Computed values

Crystal & Symmetry & Case & Theory & Fröhlich scattering rate for holes in the pristine material at 300 K [per ps] & S (AMSET, p = 10¹⁹ cm⁻³, T = 300 K) [μV K⁻¹] \\
\hline
trigonal AlGeSbTe & P3m1, trigonal & temperature: 300, bands: hse06, carriers: holes, doping: 19 & AMSET without the carriers' screening of phonons (r²SCAN's bands fitted to HSE06's, with spin-orbit coupling) & 8.6 & 201 \\
CuBe2BS4 & I-42m & temperature: 300, bands: hse06, carriers: holes, doping: 19 & AMSET (r²SCAN's bands fitted to HSE06's, with spin-orbit coupling) & 13.6 & 462 \\
defect chalcopyrite zinc aluminum selenide & - & temperature: 300, bands: hse06, carriers: holes, doping: 19 & AMSET (r²SCAN's bands fitted to HSE06's, with spin-orbit coupling) & 64.0 & 372 \\